Simulation summary

* RbBeSb (P6̄m2): DFT-HSE06 Debye temperature from elastic constants 255.6 K
* NbRuIrCo (Pmmm), +0.8% biaxial strain in the (001) plane: DFT-HSE06 volume per atom 13.7 Å³ per atom
* SnGeO3 (R3m): DFT-r2SCAN density of states within about 0.4 eV of the Fermi energy 0.186 states/eV per atom
* Na₂TlInBr₄ (P2/m), +1.5% uniaxial strain along [100]: DFT-PBEsol calculated electronic band gap 2.37 eV